Calculated properties

Q: What does r2SCAN+rVV10 give for the Zn(10-10)/ML ZrS3 junction?
A: The vacuum-level shift ΔE_vac upon sheet adsorption is 0.368 eV.

Task: estimate the r2SCAN+rVV10 result for the Zn(10-10)/ML PdSe2 junction.
Answer: vacuum-level shift ΔE_vac upon sheet adsorption 0.215 eV

Task: estimate the r2SCAN+rVV10 result for the Cd(10-10)/ML PtS2 junction.
Answer: vacuum-level shift ΔE_vac upon sheet adsorption 0.819 eV

Task: estimate the r2SCAN+rVV10 result for the Cd(10-10)/ML GaSe junction.
Answer: vacuum-level shift ΔE_vac upon sheet adsorption -0.0940 eV

Task: estimate the r2SCAN+rVV10 result for the Cd(10-10)/ML SnSe junction.
Answer: vacuum-level shift ΔE_vac upon sheet adsorption -0.0453 eV